First-principles data

r2SCAN on r2SCAN+rVV10 geometries gives a C atom (in C7H17HfN2O2; bonded to 2 H, N and C; one of 2 alike) of the adsorbed product of the step O-Hf(NEtMe)3* + HCOOH → O-Hf(NEtMe)2(O2CH)* + HNEtMe (earlier: Hf(NEtMe)4 binds at O-H and loses NEtMe as HNEtMe) on low-cristobalite SiO<sub>2</sub> (101) facet terminated by single silanols at 4.9/nm² (coverage 0.61 × 10¹⁴ cm⁻²) (remark: the product may have lower forms) a ground-state q<sub>Bader</sub>(C) of 0.39 e, a q<sub>Bader</sub>(C) with the core hole (hole charge included) of -0.73 e, an adsorbate Bader electron gain in the core-hole state (overstates charge transfer) of 0.07 and a difference between the highest and lowest initial-state C 1s shifts of like atoms of 0.17 eV.
HSE06 (partly with r2SCAN force constants) + T-matrix and Boltzmann transport predicts that vanadium replacing Al in corundum (aluminum(III) oxide) (charge state 0, 2 unpaired spins, defect concentration 1e20 cm⁻³) (remark: the same calculation in r2SCAN missed its lab check; leaves out scattering by the defect's spin or reorientation) has an in-plane (⊥ c) lattice thermal conductivity at 300 K of 34.2 W/(m·K) and a lattice thermal conductivity along the c axis at 300 K of 35.3 W/(m·K).
HSE06 hybrid DFT predicts that interstitial H near the interface of amorphous Al2O3 on ZnO(11-20) (depth of 1.9 Å in amorphous Al<sub>2</sub>O<sub>3</sub> from interface 1, 1 O neighbor(s) in charge state +1, 1 Al neighbor(s) in charge state -1) (remark: one site in one model; one charge is only metastable; this method missed its lab check; includes rebonding) has an offset ΔQ of the potential energy minima in the configuration coordinate diagram, +1/-1 of 9.7 amu^½ Å.
HSE06 hybrid DFT gives Mn on Ga's site next to S on N's site in wurtzite GaN (P63mc) (charge +1, spin 2, about Cs symmetry, nucleus: Mn with 3 N at 1.90 to 1.97 Å and 1 S at 2.34 Å, part of the defect and with the most spin) (remark: transition-metal guests' couplings missed their lab check; the orbital term is left out, and may be large) a smallest-magnitude principal value of the ⁵⁵Mn hyperfine tensor of -17.3 MHz, a ⁵⁵Mn principal HFCC A<sub>ii</sub> (intermediate in magnitude) of -62.2 MHz, a strongest principal component of the manganese-55 hyperfine interaction of -90.5 MHz and a contact hyperfine coupling of manganese-55 arising from core spin polarization of -231 MHz.